When La3CO2 [P-3m1, #164] (face: (0 1 2)) is calculated with DFT (r2SCAN), the E_surf of the energetically most favourable (012) termination is 0.75 J/m² and the work function of the most stable (012) termination is 2.39 eV.